Simulation summary

- Ag24AuP7Te32 (space group P1): r2SCAN+rVV10 shear modulus 12 GPa, Young's modulus 31 GPa
- MgP2Sn (space group I-42d): r²SCAN magnetic moment 0.0 μB per atom
- GdCo2Ge2 (space group I4/mmm): r²SCAN largest atomic moment 7.12 μB, magnetisation 0.00 T, size of the spin polarisation at Fermi level 0.00 %, lead of parallel spins over the best other order -25 meV per magnetic atom
- Ba2NbO(PO4)2F (space group P1): r²SCAN magnetic moment 0.0 μB per atom
- (0001)-oriented CuS4Ta2 surface (space group P3m1): r2SCAN+rVV10 surface energy 0.2 J/m²
- GdNaO2 (space group I4_1/amd): r²SCAN shear modulus 56 GPa, Young's modulus 141 GPa
- Ga2SrTe4 (space group Cccm): r²SCAN bulk modulus 26 GPa
- CeCu2Mg (space group P6_3/mmc): r²SCAN volume 20 Å³ per atom